Simulation summary

r²SCAN run on F on N's site in a stack of amorphous HfO2 between TiN(001) electrodes with 5.2 more O per nm², in the electrode's outer plane at interface 1, at a site bonded to 1 Hf + 5 Ti, 8.6×10¹³ per cm² (remark: one site in one model; includes another atom's leaving its site; another form of the defect shifts it differently; includes a wider rearrangement of the stack; only its sign was checked against measurements) finished: electron Schottky barrier shift (positive if the effective work function rises) = -0.42 eV